1. BaO5RuSr2 [Immm, no. 71]: r2SCAN log moment slope with log volume 0.12, hydrostatic bulk modulus 117 GPa
2. Sc2ZrRh [P4/mmm]: r2SCAN log moment slope with log volume 0.10, hydrostatic bulk modulus 95.1 GPa
3. Nb6CoAl [Pm-3]: r2SCAN log moment slope with log volume 2.30, hydrostatic bulk modulus 176 GPa
4. CoSn2Y6 [Imm2, no. 44]: r2SCAN log moment slope with log volume 0.80, hydrostatic bulk modulus 58.7 GPa
5. Ni4PdAu [F-43m]: r2SCAN log moment slope with log volume 1.23, hydrostatic bulk modulus 193 GPa
6. CoMnRuSb [F-43m, no. 216]: r2SCAN log moment slope with log volume 0.39, hydrostatic bulk modulus 186 GPa
7. OPdTi3 [I4/mcm, no. 140]: r2SCAN log moment slope with log volume 5.03, hydrostatic bulk modulus 173 GPa
8. BiIrO6Rh [P4_2nm, no. 102]: r2SCAN log moment slope with log volume 3.66, hydrostatic bulk modulus 175 GPa
9. Sc3Ti4 [P6_3/m, no. 176]: r2SCAN log moment slope with log volume 5.74, hydrostatic bulk modulus 74.4 GPa
10. BaCoMnO5Y [Cm, no. 8]: r2SCAN+U log moment slope with log volume 0.26, hydrostatic bulk modulus 134 GPa
11. Sc8CoGa2 [C2/m]: r2SCAN log moment slope with log volume 1.62, hydrostatic bulk modulus 68.1 GPa
12. Co8Pd [I4/mmm]: r2SCAN log moment slope with log volume 0.53, hydrostatic bulk modulus 191 GPa